{"compound": "amorphous SiO2 slab bearing 4.1 OH per square nanometer of surface", "system": "band of the bend of OH bonded to Si (mixed with the Si-O stretch of OH bonded to Si; the lower in wavenumber of 2 such; one mode per cell) at the reacting site after the step O-H* + SiMe3(NMe2) → O-SiMe2(NMe2)* + CH4, 1.5 nm² supercell", "method": "rev-vdW-DF2", "remark": "not checked against measurements; one small patch, and a learned potential made the glass; the product may have lower forms", "infrared band strength per cell for out-of-plane polarisation [km/mol]": 8.2}